Computed values

According to ωB97X-D3(BJ), the Ni(CH3N(CH3)CH2C(CH3)O)(dmap) + H2 product channel of the gas-phase Ni(dmap)2 + H reaction (dmap: 1-dimethylamino-2-propoxide) has a Hirshfeld partial charge on the Ni atom of the first product of -0.02 e, a r(H-H) for the newly formed bond in product 2 of 0.76 Å and a Mayer bond order of the newly formed hydrogen–hydrogen bond in the second product of 1.00.
At the ωB97X-D3(BJ) level, the gas-phase abstraction Ni(tmeda)Cl2 + CH3 → Ni(CH3N(CH3)CH2CHN(CH3)CH3)Cl2 + CH4 (tmeda: tetramethylethylenediamine) (remark: spin-contaminated) shows a Hirshfeld partial charge on the Ni atom of the first product of 0.19 e.